Simulation summary

With PET-OMat-S (machine-learned potential), we obtain for Pb₄Ir₂Pt₂C₃N [#69] a min. optical phonon freq. at Γ (imag. as negative) of -44.75 cm⁻¹. Calculations on LaFe₂Ge₂ [#139] with HSE yield a min. optical phonon freq. at Γ (imag. as negative) of 105.8 cm⁻¹. Calculations on Mg₃BAsO₃ [#194] with GGA-PBEsol yield a min. optical phonon freq. at Γ (imag. as negative) of -252.9 cm⁻¹. Calculations on Au₂CuIn₂Sn [#160] with PET-MAD-S 1.6 (machine-learned potential) yield a min. optical phonon freq. at Γ (imag. as negative) of 24.43 cm⁻¹. Calculations on BaMgS₂ [#63] with SevenNet-l3i5 (machine-learned potential) yield a min. optical phonon freq. at Γ (imag. as negative) of -44.95 cm⁻¹. Calculations on ordered Cd₀.₇₅Hg₀.₂₅Se [#160] with Stillinger-Weber (force field) yield a min. optical phonon freq. at Γ (imag. as negative) of 40.78 cm⁻¹. Calculations on Ti2PtAl3 [R-3m] with HISS yield a min. optical phonon freq. at Γ (imag. as negative) of 84.57 cm⁻¹. Calculations on GaGe₂SbSe₅ [#156] with r²SCAN+rVV10 yield a min. optical phonon freq. at Γ (imag. as negative) of 20.06 cm⁻¹. Calculations on Mg3ZnSe4 [P-43m] with PET-OMAD-S (machine-learned potential) yield a min. optical phonon freq. at Γ (imag. as negative) of 64.99 cm⁻¹. Calculations on CsMgZn₃P₃ [#25] with r²SCAN yield a min. optical phonon freq. at Γ (imag. as negative) of 48.64 cm⁻¹. Calculations on MgTiAuLi [#216] with PET-MAD-S 1.6 (machine-learned potential) yield a min. optical phonon freq. at Γ (imag. as negative) of 150.4 cm⁻¹. Calculations on BaCaBiF [P4/nmm] with LDA yield a min. optical phonon freq. at Γ (imag. as negative) of 46.20 cm⁻¹. With GGA-PBEsol, we obtain for CaC2-type yttrium dicarbide a min. optical phonon freq. at Γ (imag. as negative) of 339.4 cm⁻¹. With PET-MAD-S 1.6 (machine-learned potential), we obtain for C54 titanium digermanide [#70] ((001) biaxial strain, ε = -0.5%) a min. optical phonon freq. at Γ (imag. as negative) of 78.75 cm⁻¹. Calculations on ordered In₀.₅Al₀.₅P [#122] with rVV10 yield a min. optical phonon freq. at Γ (imag. as negative) of 80.95 cm⁻¹. Calculations on HfTaNb₂C₄ [#65] with SevenNet-l3i5 (machine-learned potential) yield a min. optical phonon freq. at Γ (imag. as negative) of 74.34 cm⁻¹.